According to PBEsol's bands and phonons, by Fröhlich's formula, Sc2MoO6 (P4_2/mnm, tetragonal) has a Fröhlich coupling α of the more strongly coupled carrier of 3.7.